First-principles data

At the DFT-HSE06 level, Nb1 Ru2 Sc1 Te2 (P-4m2, #115) shows a computed band-gap energy of 0.97 eV. According to r²SCAN+rVV10, K2NiS2 (Immm) has a lowest optical phonon frequency at Γ of 91 cm⁻¹ and a maximum zone-center phonon frequency with LO-TO splitting of 373 cm⁻¹. According to r²SCAN+rVV10, Li2 Pd1 Pt1 (P-6m2, #187) has a maximum directional plasma frequency ωp,max of 7.84 eV and a largest minus smallest principal plasma frequency of 4.42 eV. According to r²SCAN+rVV10, Cu2 K1 Nb1 Se4 (Ama2, #40) has a static dielectric constant ε0 of 10.3. At the DFT-r2SCAN level, B1 Ba1 Br1 H4 (R3m, #160) shows a highest effective piezoelectric constant e33 along any direction of 0.26 C m⁻², a highest effective piezoelectric coefficient d33 along any direction of 20.0 pC/N, a maximum longitudinal piezoelectric voltage coefficient of 278.3 mV m/N, a highest shear piezoelectric constant d of any crystal cut of 19.8 pC/N, a hydrostatic piezoelectric strain constant of 10.8 pC/N and a max. k_t² of 4.3 %. At the DFT-r2SCAN level, Ba1 Cu2 Li2 Si2 (R-3m, #166) shows a net spin moment of 0.00 μB per atom. At the r²SCAN+rVV10 level, Ba1 P3 Th2 (P-3m1, #164) shows a mass density of 6.87 g/cm³, an energy relative to the most stable decomposition products of 5 meV per atom, an E_coh per atom of 5.89 eV/atom and a D(EF) of 0.30 per eV per atom. At the r²SCAN, of the electrons alone, at long wavelengths level, C1 Cl2 Hg3 N1 S1 (I4/mmm, #139) shows a RI of 2.150 and a n_max − n_min of 0.582. At the G0W0 from r²SCAN (with r²SCAN's spin-orbit coupling added) level, Bi1 F8 Li1 Pb1 (I-4, #82) shows a smallest direct bandgap in single-shot GW (G₀W₀) with spin–orbit effects of 5.37 eV and a computed difference between the direct and fundamental band gaps (G0W0+SOC) of 0.00 eV. According to DFT-HSE06, Bi1 Lu1 O6 Ra2 (Fm-3m, #225) has a computed smallest direct band-gap energy Eg,dir of 3.37 eV, a mass density of 9.74 g/cm³ and an energy relative to the most stable decomposition products of -106 meV per atom. At the DFT-r2SCAN level, P1 Rh2 Si1 (P2_1/m, #11) shows a volume per atom of 13.9 Å^3/atom. According to G0W0 from r²SCAN, Sc2TiO5 (Cmcm) has a min. Eg^dir (G0W0, r2SCAN start) of 5.49 eV and a direct QP gap minus fundamental QP gap (G_0W_0 from r2SCAN) of 0.08 eV.